Calculations on Y_Sc in Ba₃Sc₂ZrO₉ in P-3m1 (1/4 substitution) with r²SCAN yield a DOS within ~0.4 eV of E_F of 0.838 states/eV per atom. With PET-OMAD-S (machine-learned potential), we obtain for CaYPt2 in Fm-3m a volume of 20.2 Å³/atom. With SOGGA, we obtain for the (1 0 0) CuInS₂ surface in Pnma (6.4 Å thick layer) an EA of 4.41 eV. When CuInS2 (chalcopyrite, I-42d) is measured, the electron affinity is 4.04 eV. With r²SCAN, we obtain for Zn₂ZrTiSn₂O₁₀ in Cm (remark: doubtful) a reciprocal of the direction-averaged inverse hole effective mass of 2.393 mₑ.